Simulation summary

Within DFT-r2SCAN, Ti3Cr3Si5 (#12) is found to have a Fermi-level DOS projected onto Ti 3d orbitals (per eV per Ti atom) of 0.74, a Fermi-level DOS projected onto Cr 3d orbitals (per eV per Cr atom) of 0.95 and a Fermi-level DOS projected onto Si 3p orbitals (per eV per Si atom) of 0.088.